Calculated properties

Compound & Space group & System & Theory & Remark & Isotropic ⁹¹Zr hyperfine coupling a [MHz] \\
\hline
monoclinic zirconium dioxide & P2$_{1}$/c & complex formed by Al at the Zr position and a vacancy on the O sublattice, charge +2, spin 1/2, on the O site with 3 Zr at a mean 2.09 Å, about C1 symmetry, nucleus: Zr with 7 O at 2.04 to 2.30 Å, 4.35 Å from the atom with the most spin & DD-PBE0 on HSE06 geometries & the isotropic part is numerically unsure by about 3 MHz; the isotropic part lacks core polarization & -5.79 \\